DFT results

cubic zinc sulphide, substitutional Sn on the Zn site (SnZn); r2SCAN; distance from the Sn atom to its nearest neighbour, S (charge +2): 2.39 Å; displacement of the Sn atom from the lattice site (charge +2): 0.03 Å